DFT results

TiAu₂In (P4/mmm, no. 123) was studied in r2SCAN meta-GGA, where its DOS near EF (about ±0.2 eV) equals 0.472 states/eV per atom, its ⟨vF⟩ equals 6.363 10⁵ m/s, its spin polarization near EF equals 9.38 % and its highest spin moment of any atom equals 0.820 μB.

Ti₃Te (Pm3̄n, no. 223) (uniaxial [001] strain of -1%) was studied in MS-PBEl, where its DOS near EF (about ±0.2 eV) equals 1.448 states/eV per atom, its total energy per atom referenced to zero strain equals 1.183 meV atom⁻¹ and its uniaxial stress (tension positive) equals -2.018 GPa.

ZrPtSe₂Te₂ (P3̄m1, no. 164) was studied in DFT-LDA, where its DOS near EF (about ±0.2 eV) equals 0.245 states/eV per atom.

RbRuS2 (C2/c) (at 1.5 GPa) was studied in LAK, where its DOS near EF (about ±0.2 eV) equals 0.793 states/eV per atom.

Within HSE06 hybrid DFT, CrNb4 (C2/m) is found to have a DOS near EF (about ±0.2 eV) of 0.791 states/eV per atom.

Within HSE12s, dizirconium silicide (I4/mcm, no. 140) is found to have a DOS near EF (about ±0.2 eV) of 0.296 states/eV per atom.

Ir₃PtPd (R3m, no. 160) (2.5 GPa) was studied in BLYP, where its DOS near EF (about ±0.2 eV) equals 1.249 states/eV per atom.

Within SCAN, MnFeCo₃Ni₃ (P4mm, no. 99) (+1.2% (001) biaxial strain) is found to have a DOS near EF (about ±0.2 eV) of 0.643 states/eV per atom, a spin polarization near EF of -55.01 % and a highest spin moment of any atom of 3.396 μB.

Co₃AgCu₂ (P3m1, no. 156) was studied in DFT-LDA, where its DOS near EF (about ±0.2 eV) equals 0.781 states/eV per atom, its spin polarization near EF equals -59.01 % and its highest spin moment of any atom equals 1.702 μB.

Within GGA-PBEsol, D019 Ti3Sn (P63/mmc) (-1% biaxial strain in the (0001) plane) (remark: doubtful: the average over energy may be far from the value at the Fermi level itself, and can even change the other way) is found to have a DOS near EF (about ±0.2 eV) of 1.067 states/eV per atom.

Within HSE06 hybrid DFT, TiAg (Pm3̄m, no. 221) is found to have a DOS near EF (about ±0.2 eV) of 0.546 states/eV per atom, a spin polarization near EF of -0.94 % and a highest spin moment of any atom of 1.059 μB.

ZrPdAg (I4mm, no. 107) was studied in rSCAN, where its DOS near EF (about ±0.2 eV) equals 0.427 states/eV per atom and its ⟨vF⟩ equals 4.925 10⁵ m/s.